First-principles data

## Ac2NpO5 (C2/c)
r2SCAN+U results
mean Bader charge (Ac): 2.25 e
mean Bader charge (Np): 2.47 e
mean Bader charge (O): -1.39 e

## SrMnGe2S6 (C2/c)
r2SCAN+rVV10 results
mean Bader charge (Sr): 1.56 e
mean Bader charge (Mn): 1.23 e
mean Bader charge (Ge): 1.44 e
mean Bader charge (S): -0.95 e

## HoSCl (#59)
r2SCAN+rVV10 results
mean Bader charge (Ho): 2.03 e
mean Bader charge (S): -1.31 e
mean Bader charge (Cl): -0.73 e

## C₁₉H₁₅BrO₃ (#2)
r2SCAN+rVV10 results
mean Bader charge (C): 0.14 e
mean Bader charge (H): 0.07 e
mean Bader charge (O): -1.20 e
mean Bader charge (Br): -0.03 e

## SrY3S4 (Cmmm)
r2SCAN results
mean Bader charge (Sr): 1.39 e
mean Bader charge (Y): 1.77 e
mean Bader charge (S): -1.67 e

## La₂BiAsO₆ (#36)
r2SCAN results
mean Bader charge (La): 2.18 e
mean Bader charge (Bi): 1.86 e
mean Bader charge (As): 1.69 e
mean Bader charge (O): -1.32 e

## Ba2Ca2BiAsO (I4mm)
r2SCAN+rVV10 results
mean Bader charge (Ba): 1.29 e
mean Bader charge (Ca): 1.43 e
mean Bader charge (Bi): -1.90 e
mean Bader charge (As): -2.00 e
mean Bader charge (O): -1.53 e

## Y₄AgSe₃ (#65)
r2SCAN results
mean Bader charge (Ag): -1.97 e
mean Bader charge (Y): 1.70 e
mean Bader charge (Se): -1.62 e

## NbRuZn4 (F-43m)
r2SCAN results
mean Bader charge (Nb): 1.07 e
mean Bader charge (Ru): -0.60 e
mean Bader charge (Zn): -0.12 e

## Mn₂TiSe₃ (#6)
r2SCAN+rVV10 results
mean Bader charge (Mn): 0.94 e
mean Bader charge (Ti): 1.42 e
mean Bader charge (Se): -1.10 e

## CaCu₃Ir₄O₁₂ (#204)
r2SCAN results
mean Bader charge (Ca): 1.63 e
mean Bader charge (Cu): 1.21 e
mean Bader charge (Ir): 1.76 e
mean Bader charge (O): -1.02 e

## YScCr₂Si₂C (#8)
r2SCAN results
mean Bader charge (Y): 1.69 e
mean Bader charge (Sc): 1.63 e
mean Bader charge (Cr): 0.53 e
mean Bader charge (Si): -1.29 e
mean Bader charge (C): -1.80 e

## Y₄C₂Te (#63)
r2SCAN results
mean Bader charge (Y): 1.60 e
mean Bader charge (C): -2.35 e
mean Bader charge (Te): -1.59 e

## La₃ScAu₂ (#72)
r2SCAN results
mean Bader charge (La): 1.14 e
mean Bader charge (Sc): 1.48 e
mean Bader charge (Au): -2.45 e

## SrNiCuAl5 (Imm2)
r2SCAN results
mean Bader charge (Sr): 1.33 e
mean Bader charge (Ni): -3.50 e
mean Bader charge (Cu): -2.90 e
mean Bader charge (Al): 1.01 e

## Mn₆Sn₂CN (#123)
r2SCAN results
mean Bader charge (Mn): 0.78 e
mean Bader charge (Sn): -0.66 e
mean Bader charge (C): -1.69 e
mean Bader charge (N): -1.67 e

## Gd₂VO₄(AsO₄) (#119)
r2SCAN results
mean Bader charge (Gd): 2.27 e
mean Bader charge (V): 2.27 e
mean Bader charge (As): 2.84 e
mean Bader charge (O): -1.21 e

## TaNiCuAl (F-43m)
r2SCAN results
mean Bader charge (Ta): 1.08 e
mean Bader charge (Ni): -1.46 e
mean Bader charge (Cu): -1.09 e
mean Bader charge (Al): 1.47 e

## CaPtV₂O₈ (#164)
r2SCAN results
mean Bader charge (Ca): 1.68 e
mean Bader charge (Pt): 1.86 e
mean Bader charge (V): 2.26 e
mean Bader charge (O): -1.01 e

## Ni₄InSb (#63)
r2SCAN results
mean Bader charge (Ni): -0.20 e
mean Bader charge (In): 0.45 e
mean Bader charge (Sb): 0.33 e

## UMo₂O₈ (#50)
r2SCAN+U results
mean Bader charge (U): 2.93 e
mean Bader charge (Mo): 2.78 e
mean Bader charge (O): -1.06 e

## Cs₂SrHgF₆ (#225)
r2SCAN results
mean Bader charge (Cs): 0.92 e
mean Bader charge (Sr): 1.69 e
mean Bader charge (Hg): 1.31 e
mean Bader charge (F): -0.81 e

## FrEuPS₄ (#11)
r2SCAN+rVV10 results
mean Bader charge (Fr): 0.85 e
mean Bader charge (Eu): 1.52 e
mean Bader charge (P): 1.58 e
mean Bader charge (S): -0.99 e

## Ca₅PtAg₄ (#123)
r2SCAN results
mean Bader charge (Ca): 1.34 e
mean Bader charge (Pt): -1.66 e
mean Bader charge (Ag): -1.26 e

## Cs₃AgMg₂Cl₈ (#164)
r2SCAN+rVV10 results
mean Bader charge (Cs): 0.88 e
mean Bader charge (Ag): 0.65 e
mean Bader charge (Mg): 1.71 e
mean Bader charge (Cl): -0.84 e

## Zr₃Rh₂Ga₄ (#174)
r2SCAN results
mean Bader charge (Zr): 1.58 e
mean Bader charge (Rh): -1.57 e
mean Bader charge (Ga): -0.40 e

## LaPd₂Bi (#59)
r2SCAN results
mean Bader charge (La): 1.55 e
mean Bader charge (Pd): -0.64 e
mean Bader charge (Bi): -0.28 e

## Ca₄PbS₅ (#12)
r2SCAN results
mean Bader charge (Ca): 1.52 e
mean Bader charge (Pb): 1.06 e
mean Bader charge (S): -1.43 e

## Na₂AgAsSe₄ (#82)
r2SCAN+rVV10 results
mean Bader charge (Na): 0.87 e
mean Bader charge (Ag): 0.32 e
mean Bader charge (As): 0.64 e
mean Bader charge (Se): -0.67 e

## Ba14SrIr (Imm2)
r2SCAN results
mean Bader charge (Ba): 0.21 e
mean Bader charge (Sr): -0.59 e
mean Bader charge (Ir): -2.32 e

## Sn₆Te₅Se (#12)
r2SCAN+rVV10 results
mean Bader charge (Sn): 0.72 e
mean Bader charge (Te): -0.69 e
mean Bader charge (Se): -0.89 e

## NaTlBeCl₄ (#11)
r2SCAN+rVV10 results
mean Bader charge (Na): 0.89 e
mean Bader charge (Tl): 0.79 e
mean Bader charge (Be): 1.72 e
mean Bader charge (Cl): -0.85 e